Calculated properties

transition-state theory on rev-vdW-DF2//r2SCAN+rVV10 run on methyl-terminated amorphous SiO2 with residual OH (2.8 Si-CH3 and 1.4 OH per nm²), a model of SiOCH, reaction [CHO2]* + Ru(EtCp)2 → EtCp* + [CHO2]Ru(EtCp) (Ru(EtCp)2 = bis(ethylcyclopentadienyl)ruthenium) at a full inhibitor layer of HCOOH (bound by HCOOH + OH* → CHO2* + H2O; 1.4 per nm²), 1.45 nm² cell, gas at 10 Pa (remark: not checked against measurements; from a constrained structure, not a true saddle; one patch of a glass that a learned potential made; the slab may have a lower form; with estimated vibrations) finished: Arrhenius activation energy of the reaction from the adsorbed state (250 °C) = 3.23 eV, log10 of the rate constant of the reaction from the adsorbed state in s⁻¹ (250 °C) = -17.9, log10 of the reverse rate constant in s⁻¹ (250 °C) = 2.6, log10 of the reaction probability per collision (250 °C) = -31.3
HSE06 hybrid DFT run on InGaZnO4 [P2/m], Li on Zn's site next to a vacancy of O, with its cations ordered, on the O site with 3 In + 1 Zn neighbours at a mean 2.12 Å, net spin 1 μB at charge 0 and 0 μB at charge -1 (remark: one charge is never the lowest (negative U); such values missed their lab check) finished: relaxation energy (charge 0, from the geometry of charge -1) = 0.98 eV, Huang Rhys factor (charge 0, from the geometry of charge -1) = 40, effective phonon energy (charge 0, along the 0/-1 configuration coordinate) = 20 meV, relaxation energy (charge -1, from the geometry of charge 0) = 0.77 eV, Huang Rhys factor (charge -1, from the geometry of charge 0) = 28, effective phonon energy (charge -1, along the 0/-1 configuration coordinate) = 21 meV